Relaxed structures from a DFT study of Si on C's site near the interface of SiO2 on 4H-SiC(1-100)

They can include metastable forms and reference structures, such as a clean host or a free molecule. Learned potentials proposed many of the starting structures, and made any amorphous part.

A periodic cell (C79H4O69Si113, charge +1, net moment 1 μB), relaxed in r2SCAN:
265
Lattice="12.3112 0 0 0 10.0772 0 -0.1149 0.7693 25.09" pbc="T T T"
Si 7.632 5.178 0.185
Si 4.54 5.289 0.167
C 7.769 7.082 0.201
C 1.502 7.194 0.235
C 4.613 7.203 0.154
H 3.046 10.041 0.169
Si 10.764 5.155 0.339
Si 1.492 5.305 0.306
C 10.752 7.047 0.364
Si 6.172 7.785 1.047
Si 6.106 2.704 1.13
Si 3.038 2.795 1.118
C 6.084 4.588 1.052
C 9.166 4.553 1.119
Si 3.066 7.775 1.124
Si -0.004 2.664 1.151
Si 9.196 2.709 1.214
C 0.002 4.549 1.17
C 3.046 4.688 1.181
Si 9.224 7.771 1.188
Si 12.292 7.773 1.173
C 3.054 9.643 1.193
C 6.177 9.668 1.153
C 9.203 9.666 1.169
C 12.245 9.651 1.186
Si 1.509 0.207 2.032
Si 4.604 0.216 2.013
C 1.539 2.1 2.028
C 4.562 2.114 2.002
Si 7.676 0.202 2.077
Si 10.733 0.199 2.084
C 7.645 2.098 2.06
C 10.753 2.093 2.065
Si 6.12 5.23 2.867
Si 9.193 5.225 2.9
Si 12.295 5.214 2.938
Si 3.056 5.263 2.939
C 6.157 7.129 2.85
C 9.218 7.12 2.941
C 12.296 7.115 2.937
C 3.064 7.151 2.916
Si 1.523 2.719 3.808
Si 4.581 2.722 3.79
Si 7.662 2.718 3.816
Si 10.75 2.715 3.824
C 1.522 4.609 3.838
C 4.595 4.613 3.803
C 7.659 4.606 3.789
C 10.739 4.603 3.808
Si 7.674 7.749 3.799
Si 10.757 7.745 3.823
Si 1.523 7.76 3.814
Si 4.613 7.766 3.775
C 1.509 9.648 3.817
C 7.679 9.636 3.838
C 10.744 9.633 3.846
C 4.604 9.653 3.8
Si 3.057 0.198 4.689
Si 6.135 0.199 4.695
Si 9.212 0.194 4.723
Si 12.287 0.197 4.71
C -0.022 2.093 4.705
C 3.053 2.094 4.699
C 6.123 2.092 4.684
C 9.209 2.091 4.712
Si 1.517 5.24 5.606
Si 4.599 5.24 5.574
Si 7.674 5.239 5.563
Si 10.741 5.239 5.579
C 1.52 7.134 5.606
C 4.606 7.136 5.571
C 7.677 7.13 5.581
C 10.753 7.128 5.601
Si 6.136 2.715 6.446
C 6.14 4.602 6.442
Si 3.051 2.719 6.467
Si 9.214 2.716 6.482
Si 12.279 2.715 6.473
C 3.06 4.61 6.5
C 9.215 4.606 6.474
C 12.275 4.604 6.485
Si -0.026 7.756 6.487
Si 3.067 7.756 6.474
Si 6.144 7.759 6.461
Si 9.214 7.757 6.477
C -0.027 9.643 6.492
C 3.053 9.645 6.477
C 6.141 9.645 6.474
C 9.219 9.644 6.5
C 4.599 2.092 7.324
Si 4.6 10.274 7.341
C 1.499 2.094 7.357
C 7.67 2.091 7.354
C 10.755 2.1 7.395
Si 1.509 10.275 7.361
Si 7.677 10.275 7.366
Si 10.755 10.277 7.389
Si 6.152 5.234 8.194
Si 9.216 5.24 8.247
C 6.157 7.124 8.237
Si 3.071 5.246 8.28
Si 12.245 5.238 8.25
C 3.067 7.135 8.278
C 9.216 7.132 8.259
C 12.272 7.124 8.281
Si 1.484 2.692 9.128
Si 4.608 2.711 9.075
Si 7.67 2.715 9.12
C 1.485 4.595 9.147
C 4.648 4.609 9.128
C 7.673 4.604 9.093
Si 1.507 7.763 9.134
Si 4.641 7.753 9.129
Si 7.684 7.76 9.145
C 1.492 9.633 9.146
C 4.614 9.62 9.109
C 7.685 9.645 9.147
Si 10.751 2.719 9.181
C 10.734 4.614 9.215
Si 10.728 7.761 9.175
C 10.759 9.648 9.177
C 3.059 1.99 9.864
C 6.112 2.081 9.972
C 9.2 2.088 10.025
Si 3.066 10.191 9.972
Si 6.135 10.274 9.999
C -0.017 2.108 10.116
Si -0.025 10.277 10.088
Si 9.219 10.282 10.05
Si 7.694 5.243 10.837
Si 1.221 5.341 10.85
Si 4.864 5.307 10.901
C 7.693 7.141 10.935
C 1.483 7.176 10.937
C 4.696 7.174 10.934
Si 10.686 5.269 11.023
C 10.7 7.157 10.988
Si 3.014 2.394 11.61
Si 6.071 2.68 11.727
Si 9.21 2.684 11.797
Si 3.043 4.565 11.834
C 9.136 4.559 11.793
Si 3.117 7.721 11.787
Si 6.202 7.832 11.837
Si 12.237 7.795 11.821
C 3.073 9.586 11.791
C 6.152 9.694 11.774
C 9.222 9.703 11.847
Si -0.031 2.737 11.937
C 6.289 4.55 11.86
Si 9.172 7.83 11.885
C -0.036 9.637 11.892
C 12.207 4.656 11.991
C 7.608 2.123 12.643
C 1.555 1.975 12.705
C 4.528 2.063 12.652
C 10.722 2.089 12.732
Si 1.545 10.167 12.738
Si 4.61 10.241 12.698
Si 7.657 10.339 12.691
Si 10.75 10.297 12.817
O 8.738 4.952 13.158
O 3.253 7.114 13.334
O 12.173 7.134 13.32
Si 7.195 4.461 13.538
O 6.389 7.502 13.462
O 8.972 7.569 13.516
Si 0.002 5.554 13.688
H 10.656 2.493 13.753
Si 2.903 5.59 13.794
O 2.067 2.571 13.943
O 7.331 2.848 13.893
Si 3.705 2.834 14.146
H 4.621 9.744 14.087
O 1.738 9.611 14.241
O 7.611 9.726 14.203
O 1.447 5.424 14.431
Si 7.655 8.095 14.355
O 10.827 9.821 14.382
O 3.923 4.479 14.462
O 11.287 5.086 14.831
O 6.634 5.123 14.863
O 4.141 2.103 15.49
Si 1.743 8.936 15.709
O 2.77 7.664 15.813
O 7.631 7.807 15.942
Si 11.172 9.395 15.919
O 0.21 8.481 15.985
Si 11.299 4.67 16.405
Si 6.111 5.141 16.397
O 10.996 3.081 16.472
O 5.071 6.389 16.468
O 9.93 8.663 16.611
O 11.514 0.599 16.82
O 2.269 10.055 16.764
Si 4.176 2.836 16.938
Si 3.994 7.498 16.893
O 5.484 3.76 16.956
O 2.949 3.873 17.124
O 0.428 4.918 17.14
O 10.114 5.456 17.142
O 4.613 9.006 17.112
O 7.425 5.248 17.272
Si 8.481 8.348 17.262
Si 11.691 2.023 17.488
O 0.935 2.413 17.699
Si 3.574 10.129 17.742
O 4.154 1.555 17.933
Si 1.513 3.923 17.852
O 7.755 9.64 17.97
Si 8.782 5.53 18.056
O 3.274 7.069 18.276
O 8.639 7.142 18.368
O 11.041 2.151 18.951
O 8.875 4.363 19.189
O 3.17 9.578 19.21
O 1.776 4.329 19.386
Si 8.017 10.204 19.509
Si 3.333 8.005 19.605
O 9.594 9.792 19.606
O 7.884 1.783 19.795
O 4.82 7.787 20.18
Si 8.551 3.237 20.347
O 11.689 8.148 20.345
O 2.08 7.591 20.503
O 7.023 9.314 20.485
Si 11.279 2.154 20.557
Si 10.67 9.369 20.737
Si 1.192 4.336 20.893
O 0.195 3.073 21.05
O 11.539 10.707 21.049
O 9.899 2.775 21.123
O 0.372 5.73 21.084
Si 0.597 7.337 21.087
Si 6.124 8.067 21.087
O 6.942 6.67 21.237
O 7.775 4.166 21.465
O 2.442 4.148 21.941
O 9.664 8.976 21.932
Si 7.802 5.643 22.169
O 9.243 6.422 22.358
O 0.604 7.909 22.586
O 5.515 8.338 22.553
Si 9.375 7.895 23.063
O 2.943 8.961 23.103
Si 2.753 4.515 23.485
Si 1.413 8.802 23.64
Si 4.479 8.936 23.613
O 4.104 5.427 23.749
O 7.305 5.477 23.717
O 0.785 10.319 23.682
O 4.965 10.504 23.735
O 7.651 0.91 23.85
O 10.504 0.882 23.88
O 1.468 5.431 23.9
O 8.001 8.252 23.901
H 10.713 5.502 24.021
O 10.653 8.142 24.039
Si 6.175 1.128 24.544
Si 11.993 1.051 24.554
Si 9.078 1.217 24.587
O 2.867 3.269 24.564
O 5.964 2.738 24.742
O -0.083 2.67 24.762
O 9.088 2.839 24.804

A periodic cell (C79H4O69Si113, charge +2), relaxed in r2SCAN:
265
Lattice="12.3112 0 0 0 10.0772 0 -0.1149 0.7693 25.09" pbc="T T T"
C 4.625 7.201 0.149
Si 7.629 5.163 0.168
Si 4.54 5.287 0.158
C 7.79 7.07 0.172
C 1.504 7.195 0.23
H 3.05 10.043 0.163
Si 10.76 5.14 0.325
Si 1.495 5.305 0.298
C 10.751 7.036 0.341
C 6.087 4.588 1.047
Si -0.003 2.664 1.145
Si 6.107 2.703 1.125
Si 3.04 2.796 1.11
C 9.167 4.551 1.117
Si 3.07 7.779 1.124
Si 6.171 7.792 1.058
C 6.185 9.669 1.148
Si 9.196 2.705 1.212
C 0.003 4.553 1.163
C 3.049 4.69 1.177
Si 9.226 7.791 1.201
Si 12.3 7.785 1.175
C 3.058 9.645 1.188
C 9.208 9.67 1.164
C 12.247 9.656 1.18
Si 1.512 0.212 2.029
Si 4.605 0.219 2.011
C 1.541 2.104 2.024
C 4.564 2.115 1.998
Si 7.677 0.207 2.078
Si 10.738 0.205 2.084
C 7.647 2.099 2.059
C 10.756 2.097 2.063
C 6.162 7.131 2.848
Si 6.121 5.23 2.862
Si 9.192 5.225 2.896
Si 12.293 5.217 2.933
Si 3.057 5.266 2.934
C 9.218 7.122 2.933
C 12.294 7.118 2.93
C 3.066 7.154 2.913
Si 1.523 2.723 3.805
Si 4.582 2.724 3.787
Si 7.663 2.72 3.816
Si 10.751 2.718 3.823
C 1.522 4.613 3.831
C 4.597 4.615 3.798
C 7.66 4.609 3.786
C 10.739 4.607 3.805
Si 1.526 7.766 3.813
Si 4.612 7.77 3.777
Si 7.673 7.756 3.805
Si 10.76 7.753 3.827
C 7.682 9.64 3.836
C 10.746 9.638 3.844
C 1.511 9.651 3.812
C 4.608 9.656 3.796
Si -0.021 0.201 4.711
Si 3.058 0.202 4.688
Si 6.136 0.204 4.697
Si 9.214 0.199 4.726
C -0.02 2.097 4.702
C 3.054 2.097 4.695
C 6.125 2.095 4.683
C 9.21 2.095 4.712
Si 1.516 5.244 5.601
Si 4.6 5.243 5.57
Si 7.674 5.242 5.562
Si 10.739 5.243 5.577
C 1.519 7.137 5.601
C 4.607 7.139 5.568
C 7.679 7.133 5.58
C 10.752 7.131 5.599
Si 6.135 2.719 6.447
C 6.141 4.606 6.44
Si 3.051 2.722 6.465
Si 9.214 2.719 6.485
Si 12.279 2.718 6.473
C 3.06 4.613 6.491
C 9.214 4.609 6.474
C 12.274 4.608 6.481
Si -0.024 7.761 6.487
Si 3.067 7.761 6.473
Si 6.144 7.764 6.462
Si 9.214 7.762 6.481
C -0.026 9.647 6.49
C 3.054 9.648 6.473
C 6.142 9.649 6.472
C 9.22 9.648 6.5
C 4.599 2.096 7.323
Si 4.6 10.278 7.342
C 1.5 2.097 7.355
C 7.67 2.096 7.356
C 10.756 2.104 7.396
Si 1.511 10.279 7.362
Si 7.678 10.28 7.368
Si 10.756 10.281 7.392
Si 6.152 5.239 8.192
Si 9.215 5.245 8.247
Si 12.242 5.243 8.245
C 6.157 7.128 8.235
Si 3.069 5.249 8.272
C 3.068 7.138 8.274
C 9.216 7.136 8.26
C 12.272 7.128 8.278
Si 1.482 2.696 9.127
Si 4.604 2.713 9.076
Si 7.668 2.719 9.124
C 1.482 4.598 9.136
C 4.647 4.61 9.121
C 7.672 4.609 9.098
Si 1.509 7.767 9.134
Si 4.639 7.759 9.131
Si 7.684 7.767 9.146
C 1.494 9.637 9.146
C 4.614 9.626 9.109
C 7.685 9.65 9.148
Si 10.751 2.721 9.183
C 10.734 4.617 9.215
Si 10.729 7.766 9.177
C 10.76 9.652 9.178
C 3.058 1.997 9.87
C 6.111 2.085 9.974
C 9.2 2.092 10.027
Si 3.066 10.195 9.978
Si 6.134 10.277 10.002
C -0.016 2.11 10.117
Si -0.024 10.279 10.092
Si 9.22 10.285 10.054
Si 1.232 5.341 10.833
Si 7.689 5.257 10.838
Si 4.847 5.311 10.888
C 7.693 7.149 10.934
C 1.486 7.176 10.935
C 4.697 7.176 10.931
Si 10.69 5.276 11.019
C 10.7 7.16 10.987
Si 3.007 2.407 11.618
Si 6.063 2.682 11.73
Si 9.21 2.684 11.8
C 9.133 4.561 11.807
Si 3.119 7.721 11.801
Si 6.199 7.836 11.841
Si 12.238 7.795 11.827
C 3.075 9.589 11.794
C 6.15 9.699 11.776
C 9.223 9.708 11.849
Si -0.029 2.738 11.94
Si 3.037 4.576 11.862
C 6.284 4.551 11.861
Si 9.171 7.836 11.89
C -0.032 9.638 11.894
C 12.223 4.656 11.989
C 1.558 1.975 12.72
C 4.527 2.076 12.66
C 7.608 2.125 12.651
C 10.723 2.09 12.736
Si 1.546 10.166 12.749
Si 4.607 10.248 12.704
Si 7.655 10.338 12.699
Si 10.751 10.297 12.825
O 8.736 4.954 13.161
O 3.259 7.113 13.342
O 12.172 7.133 13.321
Si 7.191 4.465 13.55
O 6.388 7.498 13.46
O 8.97 7.568 13.516
Si 0.015 5.555 13.699
H 10.661 2.495 13.757
Si 2.919 5.582 13.817
O 7.333 2.849 13.893
O 2.064 2.565 13.957
H 4.619 9.754 14.094
Si 3.701 2.844 14.169
O 1.741 9.6 14.244
O 7.609 9.722 14.206
O 1.454 5.434 14.444
Si 7.652 8.09 14.359
O 10.83 9.821 14.386
O 3.926 4.478 14.518
O 11.287 5.074 14.822
O 6.63 5.123 14.871
O 4.139 2.089 15.5
Si 1.745 8.926 15.717
O 2.771 7.654 15.822
O 7.626 7.796 15.942
Si 11.172 9.387 15.925
O 0.209 8.473 15.985
Si 11.299 4.659 16.4
Si 6.105 5.131 16.41
O 10.995 3.069 16.465
O 5.069 6.379 16.485
O 9.926 8.65 16.602
O 11.508 0.587 16.832
O 2.268 10.048 16.768
Si 3.989 7.487 16.908
Si 4.178 2.823 16.95
O 5.489 3.745 16.963
O 2.953 3.863 17.14
O 0.428 4.908 17.132
O 10.113 5.446 17.132
O 4.609 8.994 17.13
O 7.425 5.24 17.277
Si 8.481 8.336 17.259
Si 11.689 2.017 17.487
O 0.934 2.404 17.697
Si 3.569 10.12 17.752
O 4.155 1.543 17.945
Si 1.51 3.914 17.851
O 7.753 9.63 17.962
Si 8.785 5.522 18.052
O 3.264 7.059 18.289
O 8.643 7.133 18.367
O 11.04 2.155 18.951
O 8.882 4.358 19.189
O 3.155 9.571 19.219
O 1.756 4.329 19.386
Si 8.014 10.199 19.496
Si 3.321 7.999 19.613
O 9.592 9.787 19.598
O 7.881 1.775 19.783
O 4.807 7.785 20.196
Si 8.551 3.225 20.335
O 11.684 8.14 20.345
O 2.076 7.584 20.524
O 7.024 9.307 20.479
Si 11.276 2.151 20.556
Si 10.672 9.368 20.721
Si 1.181 4.331 20.893
O 11.539 10.702 21.046
O 9.89 2.761 21.125
O 0.187 3.069 21.064
O 0.362 5.725 21.101
Si 0.589 7.33 21.091
Si 6.124 8.065 21.077
O 6.942 6.667 21.232
O 7.767 4.151 21.456
O 2.439 4.144 21.936
O 9.667 8.974 21.925
Si 7.792 5.626 22.15
O 9.238 6.408 22.353
O 0.582 7.911 22.594
O 5.54 8.339 22.559
Si 9.368 7.882 23.031
O 2.95 8.948 23.098
Si 2.754 4.512 23.474
Si 1.417 8.803 23.628
Si 4.488 8.935 23.602
O 4.105 5.426 23.744
O 7.303 5.468 23.705
O 0.795 10.322 23.682
O 4.963 10.506 23.733
O 7.655 0.905 23.845
O 10.509 0.88 23.875
O 1.472 5.432 23.895
O 8.013 8.255 23.908
H 10.711 5.495 24.005
O 10.62 8.152 24.05
Si 6.177 1.13 24.534
Si 11.999 1.056 24.544
Si 9.082 1.22 24.574
O 2.869 3.271 24.56
O 5.97 2.739 24.738
O -0.082 2.674 24.757
O 9.09 2.84 24.801

A periodic cell (C79H4O69Si113, charge +3, net moment 1 μB), relaxed in r2SCAN:
265
Lattice="12.3112 0 0 0 10.0772 0 -0.1149 0.7693 25.09" pbc="T T T"
C 7.818 7.054 0.148
C 4.638 7.197 0.148
Si 7.635 5.142 0.163
Si 4.545 5.281 0.158
C 1.503 7.192 0.23
H 3.055 10.041 0.163
Si 10.76 5.117 0.319
Si 1.5 5.3 0.298
C 10.747 7.017 0.322
C 6.092 4.585 1.049
Si 0.002 2.661 1.147
Si 6.111 2.698 1.127
Si 3.045 2.794 1.109
C 9.169 4.544 1.118
Si 3.074 7.777 1.127
Si 6.169 7.796 1.074
C 6.192 9.666 1.149
Si 9.2 2.697 1.216
C 0.005 4.551 1.165
C 3.053 4.688 1.179
Si -0.004 7.791 1.181
Si 9.229 7.807 1.22
C 3.063 9.643 1.188
C 9.214 9.671 1.165
C 12.249 9.656 1.18
Si 1.518 0.211 2.031
Si 4.608 0.218 2.013
C 1.545 2.102 2.026
C 4.569 2.113 2
Si 7.68 0.207 2.083
Si 10.745 0.207 2.089
C 7.65 2.096 2.062
C 10.76 2.095 2.066
Si -0.013 5.214 2.936
Si 6.126 5.226 2.866
Si 9.197 5.22 2.899
Si 3.062 5.263 2.937
C 6.168 7.128 2.853
C 9.222 7.121 2.934
C 12.295 7.116 2.93
C 3.07 7.152 2.914
Si 1.528 2.721 3.808
Si 4.587 2.722 3.79
Si 7.668 2.717 3.82
Si 10.756 2.716 3.827
C 1.526 4.611 3.836
C 4.601 4.614 3.802
C 7.664 4.607 3.789
C 10.744 4.605 3.809
Si 1.53 7.764 3.814
Si 4.614 7.769 3.779
Si 7.676 7.755 3.81
Si 10.765 7.752 3.831
C 1.514 9.65 3.814
C 7.687 9.637 3.839
C 10.75 9.636 3.846
C 4.612 9.654 3.798
Si -0.017 0.2 4.713
Si 3.062 0.201 4.689
Si 6.14 0.202 4.698
Si 9.218 0.198 4.728
C -0.016 2.096 4.707
C 3.058 2.096 4.699
C 6.129 2.094 4.686
C 9.214 2.094 4.715
Si 1.522 5.242 5.605
Si 4.604 5.241 5.574
Si 7.679 5.239 5.565
Si 10.745 5.241 5.583
C 1.523 7.135 5.603
C 4.611 7.137 5.571
C 7.684 7.13 5.583
C 10.757 7.128 5.602
Si 6.141 2.715 6.449
C 6.145 4.603 6.446
Si -0.027 2.714 6.477
Si 3.055 2.719 6.468
Si 9.219 2.716 6.486
C -0.027 4.605 6.494
C 3.064 4.611 6.501
C 9.219 4.606 6.477
Si -0.021 7.759 6.487
Si 3.071 7.76 6.472
Si 6.148 7.762 6.462
Si 9.219 7.761 6.481
C -0.022 9.644 6.493
C 3.058 9.646 6.476
C 6.146 9.646 6.474
C 9.224 9.646 6.502
C 4.604 2.094 7.325
Si 4.605 10.275 7.341
C 1.504 2.096 7.359
C 7.674 2.094 7.358
C 10.759 2.101 7.398
Si 1.514 10.276 7.362
Si 7.682 10.277 7.369
Si 10.759 10.279 7.392
Si 6.16 5.238 8.196
Si 9.219 5.244 8.247
C 6.162 7.125 8.237
Si 12.244 5.244 8.256
Si 3.077 5.25 8.278
C -0.036 7.125 8.282
C 3.071 7.136 8.278
C 9.22 7.133 8.261
Si 1.485 2.687 9.131
Si 4.612 2.706 9.075
Si 7.674 2.713 9.125
C 4.649 4.606 9.135
C 7.678 4.605 9.105
Si 1.511 7.766 9.132
Si 4.645 7.757 9.127
Si 7.688 7.766 9.146
C 1.496 9.634 9.147
C 4.619 9.622 9.11
C 7.689 9.647 9.15
Si 10.753 2.715 9.183
C 1.504 4.593 9.174
C 10.737 4.613 9.22
Si 10.73 7.766 9.178
C 10.762 9.649 9.18
C 3.063 1.99 9.864
C 6.116 2.08 9.976
C 9.203 2.088 10.031
Si 3.07 10.191 9.97
Si 6.139 10.272 10.002
C -0.015 2.106 10.118
Si -0.023 10.275 10.092
Si 9.222 10.281 10.056
Si 7.695 5.259 10.84
Si 4.874 5.315 10.893
Si 1.202 5.355 10.855
C 7.694 7.146 10.936
C 1.483 7.175 10.938
C 4.7 7.173 10.932
Si 10.681 5.275 11.016
C 10.699 7.157 10.989
Si 3.01 2.385 11.608
Si 6.069 2.673 11.729
Si 9.213 2.675 11.803
C 9.132 4.553 11.821
Si 3.118 7.731 11.781
Si 6.204 7.834 11.848
Si 12.232 7.798 11.833
C 3.075 9.591 11.788
C 6.153 9.694 11.778
Si -0.033 2.728 11.937
C 6.291 4.543 11.87
Si 3.052 4.559 11.855
Si 9.171 7.834 11.896
C -0.033 9.637 11.895
C 9.224 9.704 11.852
C 12.212 4.649 11.998
C 1.556 1.971 12.712
C 4.528 2.063 12.651
C 7.61 2.118 12.658
C 10.724 2.085 12.741
Si 4.61 10.238 12.703
Si 7.657 10.331 12.706
Si 1.544 10.16 12.751
Si 10.75 10.293 12.832
O 8.743 4.945 13.171
O 3.256 7.131 13.328
O 12.168 7.129 13.325
O 6.388 7.491 13.464
O 8.969 7.561 13.519
Si 7.199 4.458 13.564
Si -0.014 5.551 13.701
H 10.665 2.491 13.762
Si 2.894 5.637 13.833
O 2.066 2.583 13.937
O 7.334 2.84 13.897
Si 3.704 2.827 14.147
H 4.615 9.749 14.095
O 1.746 9.591 14.241
O 7.608 9.713 14.211
O 3.926 4.489 14.396
O 1.439 5.419 14.432
Si 7.653 8.082 14.368
O 10.83 9.814 14.387
O 11.273 5.067 14.827
O 6.631 5.114 14.881
O 4.146 2.113 15.489
Si 1.74 8.913 15.715
O 2.767 7.634 15.808
O 7.626 7.785 15.949
Si 11.171 9.379 15.928
O 0.206 8.459 15.976
Si 11.288 4.649 16.407
Si 6.108 5.134 16.422
O 10.994 3.059 16.464
O 5.055 6.371 16.469
O 9.924 8.644 16.602
O 11.519 0.577 16.831
O 2.263 10.033 16.765
Si 3.985 7.484 16.906
Si 4.17 2.831 16.95
O 5.48 3.75 16.964
O 2.943 3.874 17.108
O 0.421 4.908 17.128
O 10.102 5.439 17.132
O 4.603 8.992 17.116
O 7.415 5.246 17.298
Si 8.482 8.33 17.266
Si 11.694 2.009 17.486
O 0.939 2.403 17.688
Si 3.565 10.116 17.749
Si 1.507 3.915 17.844
O 4.139 1.545 17.931
O 7.751 9.624 17.962
Si 8.784 5.52 18.065
O 3.26 7.062 18.288
O 8.649 7.132 18.377
O 11.046 2.149 18.95
O 8.885 4.353 19.195
O 3.162 9.57 19.218
O 1.766 4.325 19.378
Si 8.018 10.192 19.495
Si 3.325 7.999 19.615
O 9.597 9.781 19.593
O 7.884 1.766 19.781
O 4.811 7.781 20.194
Si 8.554 3.212 20.335
O 11.693 8.135 20.338
O 2.083 7.589 20.534
O 7.034 9.298 20.481
Si 11.283 2.148 20.554
Si 10.683 9.365 20.709
Si 1.19 4.327 20.887
O 11.546 10.698 21.043
O 9.895 2.753 21.125
O 0.194 3.067 21.058
O 0.372 5.722 21.096
Si 0.594 7.327 21.091
Si 6.128 8.058 21.074
O 6.946 6.658 21.231
O 7.763 4.133 21.455
O 2.446 4.142 21.932
O 9.681 8.965 21.919
Si 7.787 5.606 22.142
O 9.238 6.389 22.346
O 0.572 7.909 22.598
O 5.553 8.333 22.561
Si 9.371 7.863 23.003
O 2.955 8.935 23.1
Si 2.759 4.508 23.471
Si 1.421 8.799 23.624
Si 4.495 8.931 23.598
O 4.11 5.423 23.745
O 7.306 5.456 23.7
O 0.801 10.318 23.683
O 4.967 10.501 23.734
O 7.66 0.897 23.846
O 10.514 0.875 23.875
O 1.477 5.43 23.895
O 8.029 8.251 23.915
H 10.713 5.479 23.998
O 10.594 8.154 24.062
Si 6.181 1.127 24.532
Si 12.005 1.056 24.541
Si 9.087 1.219 24.57
O 2.874 3.268 24.56
O 5.976 2.735 24.74
O -0.079 2.673 24.758
O 9.094 2.837 24.803
